Formula & Space group & Case & Theory & Remark & Result \\
\hline
Sr6Rh2Ag & P-31m & (10-10) face, 12.7 Å thin film & HSE06 & - & work function 2.38 eV \\
Nb4SbSe8 & F-43m & (001) face, 15.8 Å thin film & PBEsol & - & work function 4.74 eV \\
Y12Ni6Sn & Im-3 & neutral Y vacancy (VY), 38-atom cell, μ_i = μ_i(pure element) & LDA & doubtful: it includes the strain energy of another functional's geometry & defect formation energy 3.08 eV \\
GaAl5As4Sb2 & P2 & Sn on the Al site (SnAl) (site 1 of 3), sublattice concentration 1/10 & LDA & - & computed maximum bandgap in the neighbourhood of the Fermi energy 0.468 eV; computed energy separation between the highest filled and lowest empty states 0.000 eV \\
RhPd5 & P4/mmm & (110) surface, 5.8 Å film & PBEsol & doubtful & DOS within ~0.2 eV of E_F 2.178 states/eV per atom \\
La3CuN3 & P4/mmm & neutral La vacancy (VLa) (6-fold site), 28-atom cell, μ_i = μ_i(pure element) & LDA & doubtful: it includes the strain energy of another functional's geometry & defect formation energy 5.53 eV \\
Sc3In2Te6 & C2/m & Bi on the In site (BiIn), sublattice concentration 1/6 & SOGGA11 & - & DOS within ~0.4 eV of E_F 0.189 states/eV per atom \\
Zr2Ta3Ge4 & P21/c & Sc on the Ta site (ScTa) (14-fold site), sublattice concentration 1/12 & r2SCAN & - & energy of substitution -0.82 eV \\
Mg2C3 & C2/m & Ag substituting for Mg, 1 in 24 & r2SCAN & - & unit cell dimension a 4.741 Å; b lattice parameter 4.671 Å; unit-cell edge length c 5.115 Å; mean dopant–neighbour distance over the 6 closest atoms 2.437 Å; per-atom volume change ΔV/V_0 0.863 % \\
Ca3Sn & P63/mmc & - & SG4 & - & DOS within ~0.4 eV of E_F 0.446 states/eV per atom \\
La3Cu4P4 & Immm & neutral Cu vacancy (VCu) (4-fold site), 33-atom supercell & r2SCAN+D3(BJ)-ATM & - & DOS within ~0.4 eV of E_F 0.369 states/eV per atom \\
Sc5ZrP6 & C2/m & - & PBEsol & - & lowest optical phonon frequency at Γ (imaginary shown as negative) 147.4 1/cm \\
Au2ZnAl2 & Pmmn & - & PBEsol & without LO-TO splitting & highest phonon wavenumber at q = 0 (without LO–TO splitting) 299 1/cm \\
Pt4AuCu & P4/mmm & (110) surface, 7.8 Å film & r2SCAN+SOC & - & work function 5.45 eV \\
Cu2MoBr6 & R-3 & 2D sheet, 2-layer-thick film & rVV10 & - & magnetic moment 0.22 μB/atom \\
Ba2HgAsSb & P21/m & (010) face, 7.1 Å thin film & HLE16 & - & ionization potential (IP) 3.96 eV \\